DFT results

compound & system & functional & remark & result \\
\hline
C interstitial at the 53° asymmetric GB (12 -10 -2 3)/(-4 -6 10 13) in hcp Ru & 123 sites prescreened with a machine-learned potential, this one at rank 50 from the most stable, 0.77 solute atoms per square nanometre & DFT-r2SCAN & not checked against measurements & solute segregation energy with respect to the most stable solute site in bulk Ru (negative for attraction) -0.48 eV \\
Al on Zr's site in a stack of monoclinic ZrO$_{2}$(010) between TiN(001) electrodes with 5.5 more O per nm² & 7-fold O-coordinated site in m-ZrO$_{2}$, 10.8 Å from the electrode's outermost plane at interface 1, 9.2×10¹³ cm⁻² & DFT-r2SCAN & one site in one model; not checked against measurements & formation enthalpy at the electrode's Fermi energy, relative to fcc Al and hcp Zr metals 2.76 eV \\